* bare InP(110), recoil ejection of In from the surface, kick 25° from the outward normal at a random open azimuth to the In atom, which has 3 In-P bonds to the surface and lies 0.64 Å below the highest atom, 1.47 nm² cell at 0 K, one trajectory after a recoil of 6.631 eV: r2SCAN molecular dynamics In restoring force (t = 18.98 fs) 1.89 eV/Å, In restoring force (t = 37.04 fs) 2.35 eV/Å, In restoring force (t = 57.46 fs) 1.13 eV/Å, In restoring force (t = 79.76 fs) 0.82 eV/Å, In restoring force (t = 103.83 fs) 0.91 eV/Å, In restoring force (t = 133.05 fs) 0.86 eV/Å